DFT-PBE run on orthorhombic PtSi (space group Pnma), (100) surface, 8.4 Å film (remark: doubtful: it includes the strain energy of another functional's geometry) finished: γ_surf = 1.59 J m-2
DFT (LDA) run on Bi2Te3 (space group R-3m), sheet, 3 layers finished: cleavage energy Ecl = 0.39 J m-2
DFT-PBEsol run on InGa₂AlO₆ (space group Cm, no. 8), Vac_{Ga}× (site 1 of 2), supercell size: 30 atoms finished: net spin magnetization integrated over the cell = 3 Bohr magnetons, maximum spin magnetic moment on a single atom = 0.490 Bohr magnetons
hybrid DFT (HSE06) run on NaLiN2O6 (space group R-3) (remark: doubtful: it includes the strain energy of another functional's geometry) finished: excess enthalpy over a mechanical mixture of R3̄c NaNO₃ and R3̄c LiNO₃ = 1.388 meV/atom
DFT (LDA) run on Fe₃Co₂ (space group R3̄m, no. 166) finished: heat of formation = 0.04 eV atom⁻¹
DFT (r2SCAN) run on cubic Laves phase HfFe₂ finished: near-Fermi-level density of states (DOS, window half-width ≈ 0.4 eV) = 0.466 states/eV per atom, electron spin polarization in an energy window around EF = -0.98 %, maximum spin magnetic moment on a single atom = 2.423 Bohr magnetons
DFT-PBEsol run on MgCdZn₄O₆ (space group R3, no. 146) finished: heat of formation = -1.58 eV atom⁻¹
AM05 run on NiPdSi₂ (space group Pmn2₁, no. 31), (100) facet, thickness t = 6.8 Å (remark: doubtful: it includes the strain energy of another functional's geometry) finished: γ_surf = 1.90 J m-2